First-principles data

Formula  System  Theory  Remark  Result
amorphous GeO2  reaction Ge-O + NH3 → Ge-NH2 + H-O of one molecule with one Ge-O bond, at one 1.75 Å bond picked for a low transition state, with the attacked Ge bonded to 4 O, and the leaving O to 2 Ge at an angle of 160° to the bond, at the transition state  r²SCAN+rVV10  a learned potential made the glass; the product is barely a minimum  q_Bader(attacked Ge) 2.42 e; Bader charge on the leaving O atom -1.30 e; Bader charge q of the N from the incoming molecule -1.35 e; Bader charge of the transferred hydrogen 0.59 e
GeSe in the amorphous state  reaction Ge-Se + H2O → Ge-OH + H-Se of one molecule with one Ge-Se bond, at one 2.37 Å bond picked as typical, with the attacked Ge bonded to 2 Se and 2 Ge, and the leaving Se to 2 Ge at an angle of 107° to the bond, in the product  r²SCAN+rVV10  a learned potential made the glass  q_Bader(attacked Ge) 0.85 e; Bader charge on the leaving Se atom -0.26 e; Bader charge q of the O from the incoming molecule -1.24 e; Bader charge of the transferred hydrogen -0.07 e
amorphous GeSe2  reaction Ge-Se + H2S → Ge-SH + H-Se of one molecule with one Ge-Se bond, at one 2.44 Å bond picked for a low transition state, with the attacked Ge bonded to 2 Se, and the leaving Se to 2 Ge at an angle of 94° to the bond, in the product  r²SCAN+rVV10  a learned potential made the glass; the attacked bond doesn't fully break  q_Bader(attacked Ge) 0.80 e; Bader charge on the leaving Se atom -0.16 e; Bader charge q of the S from the incoming molecule -0.36 e; Bader charge of the transferred hydrogen 0.00 e